formula	symmetry	theory	result
orthorhombic Ba2PdUS5	No. 36	r2SCAN+rVV10	magnetic moment per atom 0.14 μ_B/atom
orthorhombic Cd2ZnS3	No. 44	r²SCAN	B/G 3.03; longitudinal speed of sound 4.54 km/s; shear-wave speed cs 2.17 km/s; Debye velocity 2.44 km/s; Debye characteristic temperature 255 K; κph,min 0.61 W/mK
Ti2ON2	P1	r²SCAN	formation energy relative to the convex hull 63 meV atom⁻¹; cohesive energy 6.49 eV atom⁻¹; density ρ 4.43 g cm⁻³
V5W5Si6	Cm	r²SCAN	theoretical band gap 0.00 eV
rhombohedral C12H18	No. 148	r2SCAN+rVV10	energy separation between the two highest valence bands 0.00 eV
Sc5Mg4Zn2	Pbam	r²SCAN	average volume per atom 21.6 Å³/atom
monoclinic Sc8C3P2	No. 12	r²SCAN	Vzz(P) -2.60 ×10²¹ V/m²; asymmetry parameter of the electric field gradient at P 0.23
tetragonal CaRh2GeSi	No. 107	r²SCAN	NN Rh–Si separation 2.36 Å; NN Rh–Ge separation 2.46 Å; NN Ca–Ge separation 3.16 Å
orthorhombic RbKNaF4	No. 36	r2SCAN shifted to the HSE06 gap	refractive index along the a axis at 589 nm 2.50; index of refraction for b-polarized light (589 nm) 2.12; index of refraction for c-polarized light (589 nm) 1.56
Bi2O2(SeO4)	Ccce	r²SCAN	a-axis hole mass mh,a 1.6 m_0; hole effective mass along the c axis 2.5 m_0; hole effective mass along b 2.8 m_0
tetragonal SrEuAg2S2F2	No. 99	r²SCAN	Vzz(Ag) -1.54 ×10²¹ V/m²; asymmetry parameter of the electric field gradient at Ag 0.39; Vzz(Sr) 1.96 ×10²¹ V/m²; asymmetry parameter of the electric field gradient at Sr 0.00; magnitude of e²qQ/h at the Sr site 14.5 MHz; highest Sr NQR frequency 2.41 MHz
rhombohedral Ca3Cu7Al2	No. 166	r²SCAN	NN Cu–Al separation 2.50 Å; shortest Cu–Cu distance 2.58 Å; NN Ca–Cu separation 3.03 Å; NN Ca–Al separation 3.04 Å
trigonal ZnMnS2	No. 156	r²SCAN	average net Bader charge per Zn atom 0.97 e; average net Bader charge per Mn atom 1.22 e; average net Bader charge per S atom -1.10 e
monoclinic C5H8AgBrN2	No. 15	r2SCAN+rVV10	G 4.0 GPa; Young modulus 11.0 GPa; Poisson ratio 0.36; density ρ 2.53 g cm⁻³; bulk modulus under hydrostatic loading 13.0 GPa; universal anisotropy 1.8
triclinic NiRh2F12	No. 2	HSE	highest Ni on-site moment magnitude within atom-centered spheres 1.75 μ_B; highest Rh on-site moment magnitude within atom-centered spheres 1.00 μ_B; highest F on-site moment magnitude within atom-centered spheres 0.21 μ_B
Ti3Pd2In3	P-62m	r²SCAN	magnetisation μ0M 0.049 T; P(EF) 10 %